Simulation summary

Task: estimate the r²SCAN result for CrGeSn (space group I4mm).
Answer: highest zone-centre vibration of the computed cell 279.0 cm⁻¹ and energy of mixing from CrSn2 and CrGe2 in the I4/mmm structure 14.84 meV/atom

Task: estimate the GGA-PBEsol result for Be3ZnTe4 (space group P-43m).
Answer: highest zone-centre vibration of the computed cell 503.6 cm⁻¹ and energy of mixing from ZnTe and BeTe in the F-43m structure 15.74 meV/atom

Task: estimate the PET-MAD-S 1.6 (machine-learned potential) result for Ti4Cd (space group Fmmm).
Answer: highest zone-centre vibration of the computed cell 248.2 cm⁻¹

Q: What does HSE give for FeTaO4 (space group I-4m2) (-3.6% biaxial strain in the (001) plane, other dimensions held)?
A: The highest zone-centre vibration of the computed cell is 1071 cm⁻¹, the energy relative to the unstrained cell is 57.65 meV/atom and the mean in-plane stress, positive in tension is -22.62 GPa.

Task: estimate the BEEF-vdW result for Bi2Cd2GeP2Si (space group C2).
Answer: highest zone-centre vibration of the computed cell 389.7 cm⁻¹

Q: What does r²SCAN give for Na2NiPd2 (space group C2/m) (remark: doubtful)?
A: The highest zone-centre vibration of the computed cell is 281.5 cm⁻¹ and the energy of mixing from Na2Pd3 and Na2Ni3 in the Immm structure is -16.89 meV/atom.

Q: What does PET-MAD-S 1.6+D3(BJ) (machine-learned potential) give for ClPTe (space group P3m1)?
A: The highest zone-centre vibration of the computed cell is 344.9 cm⁻¹.

Q: What does PET-MAD-S 1.6 (machine-learned potential) give for Ir2SnTi (space group I4/mmm)?
A: The highest zone-centre vibration of the computed cell is 297.1 cm⁻¹.

Q: What does PET-OMAD-S (machine-learned potential) give for AgF3 (silver trifluoride) (space group R-3c) (on the lattice of CuF3)?
A: The highest zone-centre vibration of the computed cell is 568.8 cm⁻¹.

Task: estimate the r²SCAN result for Al2K2SSe3 (space group P1).
Answer: highest zone-centre vibration of the computed cell 485.1 cm⁻¹ and energy of mixing from KAlS2 and KAlSe2 in the C2 structure 3.758 meV/atom

Task: estimate the MACE-MPA-0 (machine-learned potential) result for Cd5STe4 (space group Imm2).
Answer: highest zone-centre vibration of the computed cell 241.6 cm⁻¹

Q: What does HSE give for Ba2Ga4TeSe7 (space group Pm)?
A: The highest zone-centre vibration of the computed cell is 288.3 cm⁻¹ and the energy of mixing from BaGa2Te4 and BaGa2Se4 in the Cccm structure is 7.129 meV/atom.

Task: estimate the HSE result for O3SbSc (space group R3m).
Answer: highest zone-centre vibration of the computed cell 741.2 cm⁻¹

Task: estimate the GGA-PBEsol result for Rb4AlGa3Si2Ge2 (space group Imm2) (remark: doubtful: differences from other cells or methods may come from unequal k-meshes, smearings or other settings).
Answer: highest zone-centre vibration of the computed cell 427.6 cm⁻¹

Q: What does GGA-PBEsol give for F6K3NaRb2 (space group C2)?
A: The highest zone-centre vibration of the computed cell is 330.3 cm⁻¹.

Q: What does SevenNet-l3i5 (machine-learned potential) give for CoSiTa4 (space group I422)?
A: The highest zone-centre vibration of the computed cell is 376.6 cm⁻¹ and the energy of mixing from Ta2Si and Ta2Co in the I4/mcm structure is -11.30 meV/atom.